{"compound": "CSi5N8", "space_group": "I-4", "method": "DFT-PBEsol", "remark": "doubtful", "formation energy [eV/atom]": -0.8}
{"compound": "Co2PdSi6", "space_group": "P-3m1", "method": "DFT-PBEsol", "remark": "doubtful: it includes the strain energy of another functional's geometry", "formation energy [eV/atom]": -0.5}
{"compound": "In3AsSb2", "space_group": "I-4m2", "method": "DFT-PBE", "remark": "doubtful: it includes the strain energy of another functional's geometry", "formation energy [eV/atom]": -0.2}
{"compound": "BST50 (BaSrTi2O6)", "space_group": "P4mm", "method": "DFT-PBE", "remark": "doubtful: it includes the strain energy of another functional's geometry", "formation energy [eV/atom]": -3.1}
{"compound": "In2GaAlAs4", "space_group": "P3m1", "method": "DFT-PBE", "formation energy [eV/atom]": -0.3}
{"compound": "titanium monoselenide (TiSe)", "space_group": "P63/mmc", "method": "DFT-PBE", "formation energy [eV/atom]": -1.1, "measured": "TiSe (phase not stated): formation enthalpy -222 kJ/mol (298.15 K, provisional value, uncertainty 42 kJ/mol, phase homogeneity range uncertain, calorimetry)"}
{"compound": "MoCSi", "space_group": "I4mm", "method": "DFT-r2SCAN", "formation energy [eV/atom]": 0.4}
{"compound": "In3Ag3Au2", "space_group": "Pmm2", "method": "vdW-DF-cx", "remark": "doubtful: it includes the strain energy of another functional's geometry", "formation energy [eV/atom]": 0.0}
{"compound": "Mo2Se3Te", "space_group": "Imm2", "method": "r2SCAN+D3(BJ)", "formation energy [eV/atom]": -0.6}
{"compound": "indium(III) antimonide (InSb)", "space_group": "Immm", "method": "PET-OMat-S (machine-learned potential)", "formation energy [eV/atom]": 0.0, "measured": "InSb (F-43m): formation enthalpy -7.44 kcal/mol (298 K)"}
{"compound": "LaTi2SbO6", "space_group": "Cm", "method": "vdW-DF-C09", "formation energy [eV/atom]": -2.9}
{"compound": "Zn3S2Se", "space_group": "P3m1", "method": "DFT-PBE", "formation energy [eV/atom]": -0.8}